DFT results

Crystal & Space group & System & Functional & Result \\
\hline
BaPt2Al2 & I4/mmm, No. 139 & Pd substitutional on Pt, 25% Pd-doped & PBEsol & electronic density of states near the Fermi level (within about 0.4 eV) 0.519 states/eV per atom \\
Sc2ZrCo3 & P4/mmm, No. 123 & - & LDA & electronic density of states near the Fermi level (within about 0.4 eV) 0.814 states/eV per atom; largest atomic spin magnetic moment 0.000 μ_B \\